Calculated properties

1. Co1 Nb1 Si1 in R-3m, #166: HSE (remark: doubtful) hole conductivity effective mass (directional harmonic mean) 0.707 m_e
2. Au4 Nb1 Zn3 in P4/mmm, #123: HSE volume per atom 16.3 Å^3/atom
3. S2 Sc2 Se1 in Immm, #71, strained +1.5% in shear between [001] and [100]: GGA-PBEsol calculated band-gap energy 1.01 eV
4. C12H12N2Te2 in P-1, +1.5% uniaxial strain along [001]: r2SCAN+D3(BJ) electron band mass 1.17 m_e